Compound; Space group; Method; Result
MnFe2Al3; Pmmm; r2SCAN; "formation energy relative to the convex hull 2 meV atom⁻¹; D(E_F) 0.39 per eV per atom; γ_band 5.52 mJ/(mol K²)"
VCrAl; P3m1; r2SCAN; formation energy relative to the convex hull 66 meV atom⁻¹
VCr2Ga; P42/mmc; r2SCAN; "formation energy relative to the convex hull 61 meV atom⁻¹; D(E_F) 0.43 per eV per atom; γ_band 4.08 mJ/(mol K²); ρ 6.62 g/cm^3"